Calculated properties

crystal; space group; system; functional; remark; result
reaction MoO2(acac)2* → MoO2(CH3C(O)CC(CH3)O)(acac)* + H* on Mo(110) precovered with 1.1 acac per nm²; -; 1.75 nm² cell, acac: acetylacetonate; harmonic transition-state theory on RPBE//rev-vdW-DF2; "the barrier may be far too high, as the path may not begin at the reactant's lowest pose; the search may have missed a lower arrangement of the layer; may be too fast, as any rise to the separated fragments isn't counted"; log10 of the reaction probability per collision from the gas (300 °C, if the layer doesn't block it) 0.0
the transition state of the gas-phase protolysis Pt(CH2CHCH2)2 + CH3CH2OH → Pt(CH2CHCH2)(CH3CH2O) + CH3CHCH2; -; singlet path; ωB97X-D3(BJ); -; "magnitude of the imaginary frequency 1267 cm-1; total Hirshfeld charge on the first reactant's atoms 0.09 e"
the aqueous oxidation of the Si-Si bond of SiF3-SiH2OH (a cluster model of silicon) by H2O2; -; 3 further explicit waters, etchant at 1 mol/L, multistep oxidation; ωB97M-V/SMD//B3LYP-D4; this method missed its lab check; "electronic energy of the reactant complex relative to the separated reactants -40.6 kJ/mol; electronic energy of the first transition state relative to the separated reactants (Si-O forms) -32.3 kJ/mol; electronic energy of the first intermediate relative to the separated reactants (adduct) -32.3 kJ/mol; electronic energy of the second transition state relative to the separated reactants (H transfer) -32.0 kJ/mol; electronic energy of the second intermediate relative to the separated reactants (adduct) -40.3 kJ/mol; electronic energy of the third transition state relative to the separated reactants (2 Si-O bonds form, Si-Si breaks, O-O breaks and H transfer) -8.1 kJ/mol"
reactant complex of the gas-phase abstraction Ru(cymene)(chd) + CH3 → Ru(cyclo[C(CH(CH3)2)CHCHC(CH2)CHCH])(chd) + CH4; -; "doublet; chd: 1,3-cyclohexadiene, cymene: p-cymene"; PW6B95-D3(BJ)//ωB97X-D3(BJ); not checked against measurements; enthalpy at 298 K relative to the separated reactants -5.0 kJ/mol
Si(100)(2×1)-Cl, one Cl atop each dimer atom; -; "etch step (*Si)2(*SiCl)SiCl + Cl(g) → (*Si)2SiCl2 + *SiCl• (Cl• breaking the Si-Si dimer bond; biaxially strained by -2%), simulation cell with a 1.14 nm² cross-section parallel to the surface"; HSE06-D3(BJ)//r2SCAN+rVV10 with a CCSD(T) cluster correction; "this method missed its lab check on barriers; a barrierless path may exist; semilocal DFT tends to lower or remove radicals' barriers; the saddle may be that of another motion; without the halogen atom's spin-orbit coupling"; transition-state energy (relative to the separated reactants) 0.04 eV
bare Al(111) substrate; -; ordered monolayer of the phosphonic acid C10H6F17O3P (R-PO(OH)2 → RPO3H* + ½ H2, R = 1H,1H,2H,2H-perfluorodecyl), grafting density 2.9 molecules/nm², 1 per simulation cell; optB88-vdW on rev-vdW-DF2 geometries; "not checked against measurements; noisy by about 0.05 eV"; work function of the uncoated surface 4.20 eV
α-quartz SiO2(10-10) with 7.6 vicinal silanols per nm², after adsorbing 1.5 HF per nm²; -; reaction HF(g) → HF(surface, split or whole), simulation cell with a 1.31 nm² cross-section parallel to the surface; (RPA+rSE)@PBEsol//r2SCAN+rVV10; not checked against measurements; mean reaction energy (from zero up to this coverage) -0.82 eV
amorphous In-Zn-O with In:Zn = 1:5; -; "In atom (bonded to 5 O; 3.75 Å from the defect) at an O vacancy (charge 0; the missing O was bonded to 4 Zn; nearest metals Zn at 1.6 Å, Zn at 1.7 Å, Zn at 1.8 Å, Zn at 2.0 Å and Zn at 3.4 Å)"; LAK on r2SCAN geometries; "such values missed their lab check, which had only other elements; a learned potential made the glass"; quadrupole coupling C_Q of ¹¹⁵In 235 MHz
β-Si3N4(0001) with 6.0 NH2 and 6.0 NH per nm²; -; "reaction B-N-H* + Ti(NMe2)4 → B-N-Ti(NMe2)3* + HNMe2 (next cycle's ligand exchange; following N-H* + BCl3 → N-BCl2* + HCl and then N-BCl2* + NH3 → N-BCl(NH2)* + HCl and then N-BCl(NH2)* + NH3 → N-B(NH2)2* + HCl; the grafted B is bonded to one NH of the surface), 1.50 nm² cell"; RPBE//r2SCAN+rVV10; r2SCAN+rVV10 missed its lab check on barriers; "activation barrier (from the adsorbed state) 1.16 eV; transition-state energy (relative to the separated reactants) 1.59 eV; reverse barrier (from the adsorbed products) 1.05 eV; overall barrier (largest rise from any state to a later one, desorption included) 1.59 eV"
isolated slab with 6 metal-atom layers built from bulk P21/c ZrO2 in the (-111) orientation; -; with 2 H2O taken up on each face, doped with 1 La for Zr and 1 interstitial H per 44 Å² cell, dopants in the outermost cation layer; r2SCAN+rVV10; not checked against measurements; "mean change on doping in the bond vectors of cation layer 1 (counted from the face near the dopants) 0.32 Å; mean change on doping in the bond vectors of cation layer 2 (counted from the face near the dopants) 0.08 Å; mean change on doping in the bond vectors of cation layer 3 (counted from the face near the dopants) 0.04 Å; mean change on doping in the bond vectors of cation layer 4 (counted from the face near the dopants) 0.02 Å; mean change on doping in the bond vectors of cation layer 5 (counted from the face near the dopants) 0.01 Å; mean change on doping in the bond vectors of cation layer 6 (counted from the face near the dopants) 0.01 Å"
bare (110) face of GaAs; -; "C atom (bonded to 3 H and N; one of 4 alike) of intact adsorbed SiMe2(NMe2)2, 0.74 nm⁻² coverage"; r2SCAN ΔSCF on r2SCAN+rVV10 geometries; its lab check passed, but had no case like this; core-level C 1s binding energy (from the vacuum level of the adsorbate-free surface, calibrated to one measured line) 290.95 eV
alpha-Al2O3; R-3c; Cl on O's site next to Cl on O's site, charge +1, spin 1/2, about C1 symmetry, nucleus: O with 4 Al at 1.84 to 1.97 Å, 2.6 Å from the atom with the most spin; HSE06; this charge is never the stable one; "isotropic ¹⁷O hyperfine coupling a -130 MHz; axial ¹⁷O hyperfine coupling b (A∥ = a + 2b) -12.3 MHz; quadrupole coupling eQVzz/h of ¹⁷O 2.13 MHz; field-gradient asymmetry η 0.47; net spin on the atom (in its Voronoi cell) 0.099 electrons; net s spin on the atom (in its PAW sphere) 0.014 electrons"